We ran DFT-HSE06 on a neutral O vacancy defect (Vac_O) (2-fold site) in Bi2 Ca1 O6 Zr1 in No. 146 (30-site supercell, all Δμ = 0 relative to the elemental phases) and found that its formation energy is 4.5 eV.
We ran DFT (LDA) on Ba3 Sn2(100) in No. 96 (13.1 Å slab) (remark: doubtful: it includes the strain energy of another functional's geometry) and found that its surface energy is 0.6 J/m2.
We ran DFT-PBEsol on a neutral Al-on-Ir antisite (Al_Ir) in Al2 Co5 Ir1 in No. 38 (periodic cell with 32 atoms) and found that its density of states within about 0.4 eV of the Fermi level is 1.273 states/eV per atom, its spin polarisation near the Fermi level is -58.30 %, its net spin moment of the cell is 24.96 μB and its largest spin moment on one atom is 1.375 μB.
We ran DFT (LDA) on a neutral vacancy (Vac_I) (site 3 of 4) in I in No. 5 (24-site supercell, all Δμ = 0 relative to the elemental phases) (remark: doubtful: it includes the strain energy of another functional's geometry) and found that its formation energy is 0.9 eV.
When a neutral W vacancy defect (Va_W) (next to 5 V and 9 W) in V3 W5 in No. 123 (periodic cell with 32 atoms) is calculated with DFT-HSE06, the density of states within about 0.4 eV of the Fermi level is 0.576 states/eV per atom.
When a neutral Ti vacancy defect (Va_Ti) in Ti1 V2 in No. 227 (periodic cell with 24 atoms) is calculated with DFT-r2SCAN, the density of states within about 0.4 eV of the Fermi level is 1.396 states/eV per atom.
We ran DFT-r2SCAN on the neutral Sc self-interstitial (Sc_i) in Hf1 Sb1 Sc1 in No. 129 (24-site supercell, all Δμ = 0 relative to the elemental phases) and found that its formation energy is 3.1 eV.
When a Sc dopant on a Ge site (Sc_Ge) in half-Heusler TiPtGe (sublattice concentration 1/8) is calculated with r2SCAN+D3(BJ), the net spin moment of the cell is 1 μB and the largest spin moment on one atom is 0.425 μB.
We ran DFT-r2SCAN on neutral N in an interstitial position (N_i) in O1 Y3 in No. 182 (periodic cell with 24 atoms) and found that its largest shift of a host atom is 0.084 Å.
When a Na dopant on a Pb site (Na_Pb) (site 1 of 2) in O4 Pb3 in No. 55 (sublattice concentration 1/12) is calculated with MACE-MPA-0 (machine-learned potential) (remark: doubtful: it relaxed to a cell whose proportions differ from the given one's by over 8%), the substitution energy is 1.7 eV.
We ran r2SCAN+rVV10 on a neutral N vacancy defect (Vac_N) (next to 2 Co) in Ca2 Co1 Cu1 N2 in No. 47 (24-site supercell, all Δμ = 0 relative to the elemental phases) (remark: doubtful: it includes the strain energy of another functional's geometry) and found that its formation energy is 4.4 eV.
When a neutral In vacancy defect (Vac_In) in Ca1 In1 Mg1 in No. 139 (periodic cell with 30 atoms) is calculated with DFT-PBEsol, the density of states within about 0.4 eV of the Fermi level is 0.657 states/eV per atom.
We ran DFT (LDA) on a two-dimensional crystal of Se6 Sn2 Zr1 in No. 162 (1 layer thick) and found that its electron affinity is 6.1 eV.
We ran DFT-HSE06 on Cd3 Mg4 S8 Zn1 in No. 1 and found that its density is 3.364 g/cm³, its mean distance to the nearest neighbour is 2.436 Å, its lattice constant a is 7.713 Å, its lattice constant b is 7.717 Å, its lattice constant c is 8.104 Å and its mean distance from Cd to its 4 nearest neighbours is 2.538 Å.
We ran DFT-PBEsol on a neutral N vacancy defect (Vac_N) (3-fold site) in Al1 B4 N5 in No. 82 (30-site supercell, all Δμ = 0 relative to the elemental phases) and found that its formation energy is 5.7 eV.
We ran DFT-r2SCAN on Cu2InAlO4 in Pmma and found that its lattice constant a is 11.40 Å, its lattice constant b is 3.058 Å and its lattice constant c is 5.413 Å.